First-principles data

ordered Al0.75Ga0.25P0.25As0.5Sb0.25 [P1, triclinic] was studied in SCAN (remark: doubtful: it includes the strain energy of another functional's geometry), where its enthalpy of mixing ΔH_mix from the I-4 end members Ga4PAs2Sb and Al4PAs2Sb equals 2.762 meV/atom.